Simulation summary

| Crystal | Case | Method | Remark | Result |
|---|---|---|---|---|
| pristine (100) face of TiN | ordered monolayer of the carboxylic acid C12H24O3 (R-COOH → RCOO* + ½ H2, R = 11-hydroxyundecyl), packing density 3.74 molecules/nm², 1 per supercell | r2SCAN+rVV10 on rev-vdW-DF2 geometries | this kind of calculation missed its lab check; such changes were mostly too negative | ΔΦ 0.72 eV |
| amorphous ternary oxide containing indium and zinc in a mole ratio of 5 to 1 | O atom (neighbours In at 2.08 Å (which has 5 O), In at 2.14 Å (5 O), In at 2.17 Å (5 O); 3.99 Å from the defect) at interstitial H (charge -1; as H on metal; nearest metals In at 1.9 Å, In at 2.0 Å, Zn at 2.7 Å, In at 2.9 Å and In at 3.5 Å) | HSE06 on r2SCAN geometries | such values missed their lab check; a learned potential made the glass; usually not the lowest form at this charge; includes a lasting rearrangement of the glass | ¹⁷O NMR quadrupolar coupling parameter C_Q 6.08 MHz; electric field gradient asymmetry parameter 0.48 |
| the reaction Hf(N(CH3)2)3(NH)* → Hf(N(CH3)2)3N* + H* on Hf/N-terminated HfN(100) | - | rev-vdW-DF2 | this method missed its lab check | activation energy from the adsorbed reactant 1.60 eV |
| reaction Cu(dmap)2* → Cu(CH3N(CH3)CH2CH(CH2)O)(dmap)* + H* on Al-terminated θ-CuAl2(001) | dmap: 1-dimethylamino-2-propoxide | optB88-vdW//rev-vdW-DF2 | this method puts whole depositions too far uphill; a bond is so stretched that an adsorbate may be little more than its pieces | reaction energy with each species adsorbed separately 0.53 eV |
| Bi at the [001] Σ13 (320) symmetric tilt grain boundary in fcc Cu | solute on the Cu site 2.7 Å away from the interface plane, boundary area of 0.69 nm² per solute atom | r²SCAN | this method missed its lab check | solute segregation energy, referenced to a substitutional site in bulk Cu (negative values favour segregation) -1.17 eV |
| excess oxygen atom in a-Zr$_{41}$Si$_{11}$N$_{48}$ | single cell, lowest-energy site, Zr neighbors at 2.13, 2.16, 2.18 and 2.24 Å | r²SCAN | a most stable site has a host atom moved to another place, and a lower one may have been missed; a learned potential made the glass | lowest of the three local vibrational mode (LVM) frequencies of O in the frozen host 381 cm^-1; intermediate of the three vibrational eigenfrequencies of the O atom in a static host 440 cm^-1; O vibrational frequency (frozen host, highest of three modes) 510 cm^-1 |
| HCl/Si(111)-(2×2) (adatoms plus rest atoms) at 3.9 HCl nm⁻², from the clean surface | 1.53 nm² supercell | RPBE//r2SCAN+rVV10 | a rebuilt layer, which a real surface needn't reach; r2SCAN+rVV10 missed its lab check on level shifts | E$_{vac}$(modified) − E$_{vac}$(unmodified), each relative to the potential deep in the slab 0.35 eV |
| Si-doped BP (F-43m, 6.7×10²⁰ cm⁻³, 1.56% of B sites substituted) | regularly spaced neutral dopants, constrained to the pristine r2SCAN cell, no SO coupling | LAK on r2SCAN geometries | the same calculation in HSE06 missed its lab check | m*$_{opt}$ (undoped host, rigid bands, same electron concentration) 0.378 m_e; unscreened plasma energy of the undoped host in the rigid-band approximation at the same electron concentration 1.56 eV |